| Crystal | System | Functional | Remark | Electron affinity [eV] |
|---|---|---|---|---|
| CaH4ZnO4 | freestanding sheet, +1% biaxial strain in its plane | PBE | - | 1.5 |
| Cu3Ga3Se2STe3 | freestanding sheet | PBEsol | doubtful | 4.8 |